DFT results

At the EAM (force field) level, Pt2Cu3 [I4/mmm] (remark: doubtful: it relaxed to a cell whose proportions differ from the given one's by over 8%) shows an atomic volume of 12.4 A^3/atom.
At the PET-OMAD-S (machine-learned potential) level, Pb4SnSe3Te2 [No. 107] (-2% equibiaxial strain in (001)) shows a strain energy of 10.22 meV/atom and an avg. in-plane stress (+ = tension) of -2.845 GPa.
At the DFT (PBEsol) level, Ni2CuPb [Fm-3m] shows a lowest zone-center optical phonon frequency (negative if imaginary) of 141.9 cm^-1.
According to PET-OMat-S (machine-learned potential), the lanthanum iron silicide LaFe2Si [No. 194] has an E_f of -0.35 eV/atom.